Computed values

Q: What does r2SCAN give for an ordered In₀.₄Al₀.₆N(100) slab (space group C2) (10.9 Å thick film)?
A: The electron affinity (EA) is 3.38 eV.

Task: estimate the HSE06 result for a neutral Ba interstitial in Ba2Sr3Ca4 (space group C2/m) (36-atom cell, from the pure elements) (remark: doubtful: it includes the strain energy of another functional's geometry).
Answer: formation energy 1.53 eV

Task: estimate the GAM result for an AlPd₈Fe₂(100) slab (space group C2/m) (6.6 Å thick film).
Answer: work function Φ 4.21 eV

Task: estimate the r²SCAN+SOC result for a substitutional Ti impurity at the Mo site (site 3 of 4) in Mo₁₃Nb₃ (space group Pm3̄m) (1 out of 26) (remark: doubtful: it includes the strain energy of another functional's geometry).
Answer: ΔE_sub -0.41 eV

Q: What does r²SCAN+rVV10 give for an atomically thin sheet of GaHgTeI (remark: doubtful)?
A: The electron affinity (EA) is 3.83 eV.

Q: What does PBEsol give for a substitutional Sn impurity at the Sb site (site 2 of 8) in ordered Ga₀.₆₂₅Al₀.₃₇₅Sb (space group Cm) (1 out of 24) (remark: doubtful)?
A: The ΔE_sub is 0.54 eV.

Q: What does PBEsol+D3(BJ) give for the (0001) surface of Mg2Ga (space group P63/mmc) (14.4 Å film)?
A: The work function Φ is 3.85 eV.

Task: estimate the AM05 result for a (101) thin film of InZn₂Hf₃ (~12 Å thick ({301} of the parent tetragonal lattice), outermost Zn replaced by Al).
Answer: electronic density of states near the Fermi level (within about 0.2 eV) 0.983 states/eV per atom